Computed values

Crystal  Symmetry  Case  experimental value  Functional  Remark  Result
Ca4As2O  Pnma  -  -  r²SCAN+rVV10  -  formation energy -1.8 eV per atom
stannite Cu₂BeSnS₄  -  (112) facet  -  r2SCAN  may be polar  surface energy 0.5 J/m²
Hf4Ir2Pd2Sn2SbAs  Pm  -  -  r2SCAN  -  magnetic moment 0.0 μB per atom
Sc4MgSb4Te  Immm  -  -  r²SCAN+rVV10  -  bulk modulus 66 GPa
Li3CuHgZnSnSiS8  P2  -  -  DD-r²SCANH with spin-orbit coupling  -  excess of the least direct gap over the band gap by DD-r2SCANH 0.00 eV
GeO₂  I4/m  -  GeO2 (phase not stated): formation enthalpy -580 kJ/mol (298 K)  PBEsol  -  formation energy -1.7 eV per atom
OsTeS  P2₁3  -  -  HSE06  -  theoretical band gap 0.8 eV
La₃IrO₆  R3̄c  -  -  HSE06  -  theoretical band gap 3.4 eV
BaInGeF  P4/nmm  (101) facet  -  r²SCAN+rVV10  -  work function 3.8 eV
Gd₆O(CO₃)₆(OH)₄  P3  -  -  PBEsol, at the ground state's structure  -  estimated depth of Ce³⁺'s 5d level below the conduction band 0.88 eV
LiLu2CuSe4  Pm  -  -  HSE06  -  theoretical band gap 2.2 eV
ScGeSe  P4/nmm  -  -  r2SCAN  -  volume 20 Å³ per atom
ThMn₂SiC  Cmcm  -  -  SCAN  -  density 8.19 g/cm³; states at Fermi level 0.13 per eV per atom
PdHf₁₅O₃₂  C2  (111) facet  -  r2SCAN  may be polar  surface energy 1.5 J/m²
CdAlSbS  R3m  -  -  a fit to the RPA's screening (on r²SCAN's bands)  -  inverse range of the screening 1.17 Å⁻¹
NaCa₃GdPd₁₁O₁₆  Cm  -  -  r2SCAN  -  density 7.39 g/cm³; energy above competing phases 23 meV/atom; cohesive energy 4.62 eV/atom
Ba₁₀As₂Se₇  P2₁/c  -  -  r2SCAN  -  magnetic moment 0.0 μB per atom
LaPd₂Ga₂  I4/mmm  (001) facet  -  the study of adsorption in HSE06 (starting from r²SCAN's structures)  -  adsorption energy of H by HSE06 -0.44 eV; adsorption energy of CO by HSE06 -1.36 eV; adsorption energy of H less that of CO by HSE06 0.92 eV
PdSe  R3m  -  -  r2SCAN  -  magnetic moment 0.0 μB per atom
ScHf₈TiN₁₂  C2/m  (102̄) facet  -  LDA  -  surface energy 1.6 J/m²
Sc₂Ru₃Si  R3̄m  -  -  r2SCAN  -  formation energy -0.6 eV per atom
ZrIr₂Zn  Fm3̄m  (210) facet  -  r2SCAN  -  surface energy 2.4 J/m²
NaMgAlP₂  P2₁/c  -  -  r2SCAN  -  shear modulus 31 GPa; Young's modulus 75 GPa
LuAg₃Sb₂S₆  R3̄  -  -  HSE06  -  theoretical band gap 2.0 eV
ordered Mg₀.₈Cd₀.₂Te  I4̄  substitutional Ag on the Cd site  -  the study of a defect (r²SCAN+rVV10, against HSE06's band edges, with one trapped carrier's self-interaction removed)  -  defect's formation energy in mid-gap, under the growth that favours it 0.30 eV
CrSnF₇  Imma  -  -  r2SCAN  -  magnetic moment 0.0 μB per atom
TaNb₂Ni₉  I4/mmm  (112) facet, spin-restricted  -  r2SCAN  -  surface energy 2.8 J/m²
MgTi4N5  Immm  (105) surface  -  r2SCAN  -  work function 2.8 eV
CuScS₂  P3m1  -  -  r2SCAN  -  bulk modulus 91 GPa
Bi₃ScS₆  Ia3̄  -  -  HSE06  -  theoretical band gap 2.5 eV
Sr₃O₂F₂  R3̄m  -  -  r2SCAN  -  density 4.72 g/cm³; cohesive energy 5.30 eV/atom
SrZn₂(AsO₄)₂  P2₁/c  -  -  r2SCAN  -  formation energy -1.9 eV per atom